Simulation summary

tetragonal Ba4As2O (101)/tetragonal CuBSe2 (103) / r2SCAN+rVV10 / work of separation 1.12 J/m² / shortest distance across 2.26 Å / interface dipole -1.83 eV
P42/mnm IrO2(110) on Cmcm BaZnOS(010) / r2SCAN+rVV10 (remark: this method failed a lab check: work of separation) / work of separation 1.98 J/m²
MgGa2O4 (001)–NiAl (110) interface / r2SCAN+rVV10 / spacing 2.13 Å
SiGe (001)–Rh3Se8 interface / r2SCAN with HSE06 band edges (remark: this method failed its lab check) / electron barrier 0.41 eV / hole barrier 0.62 eV
trigonal Si3N4 (10-10) grown on tetragonal Zr3GeO8 (101) / r2SCAN+rVV10 with HSE06 band edges / valence offset (film less substrate) 1.29 eV / conduction offset (film less substrate) 1.72 eV
orthorhombic LaGaO3 (100) grown on cubic Cu3TaSe4 (110) / r2SCAN+rVV10 with HSE06 band edges / valence offset (film less substrate) -2.64 eV / conduction offset (film less substrate) 0.46 eV
TaIr on Ge(110) / r2SCAN / interface energy 1.24 J/m²
amorphous Ba0.6Al0.4O1.2 on a 4H-SiC substrate / r2SCAN with hybrid band edges (remark: a learned potential made the glass; this method failed a lab check: barrier for electrons) / electron barrier 0.376 eV
PdSi on GaAs(110) / r2SCAN with HSE06 band edges (remark: this method failed a lab check: a barrier's change between two contacts on one III–V crystal; this method failed a lab check: a barrier's change between two nitrides or other such compounds on Si or Ge) / electron barrier 0.77 eV / hole barrier 0.46 eV
hexagonal Ti2InN (0001)/orthorhombic BiGaO3 (001) Schottky contact / r2SCAN+rVV10 with HSE06 band edges (remark: this method failed a lab check: a barrier's change between two metals on one substrate) / electron barrier 0.76 eV / hole barrier 2.19 eV
polar orthorhombic hafnia-type HfO2 (100)–Sn (100) interface / r2SCAN+rVV10 / spacing 2.55 Å
Br as an interstitial at the interface of GaP on Si(001), 1.69×10¹⁴ per cm² / HSE06 / energy relative to the main interface site (as an interstitial, in the interior of Si) 0.30 eV / energy relative to the main interface site (as an interstitial, in the interface) 0.00 eV / energy relative to the main interface site (as an interstitial, in the interior of GaP) 0.47 eV